Calculated properties

Lu2Zr2Ag (I4/mmm) was studied in BEEF-vdW, where its average volume per atom equals 24 Å³/atom.

Cs₂SrSn₂Se₂S₂ (C2/m) was studied in HSE06, where its mean nearest-neighbor distance dNN(Se) equals 2.757 Å and its mean nearest-neighbor distance dNN(S) equals 2.515 Å.

Sr2Ag2NiO2Se2 (I4/mmm) was studied in MS-PBEl, where its density of states N(E) averaged over approximately EF ± 0.2 eV equals 0.217 states/eV per atom, its electron spin polarization in an energy window around EF equals -75.32 % and its highest spin magnetic moment among all atomic sites equals 1.502 μ_B.

PbCdSn2Te4 (P2/m) (-1.6% uniaxial strain along [001]) was studied in r²SCAN, where its largest Te–ligand distance in the first coordination shell equals 3.223 Å and its average strain perpendicular to the loading direction equals 0.536 %.

Within PET-OMat-S (machine-learned potential), Tl₂PdCl₃Br (Amm2) is found to have a ΔHf of -1.0 eV/atom.

Within r²SCAN, Pt4AgTi4Cu (Pmm2) is found to have a calculated Eg of 0.0 eV.

Within SOGGA, BTeF (P3m1) (remark: doubtful: it includes the strain energy of another functional's geometry) is found to have a ΔHf of -1.0 eV/atom.

Al4AsSb3 (R3m) was studied in MACE-MPA-0 (machine-learned potential), where its average volume per atom equals 28 Å³/atom.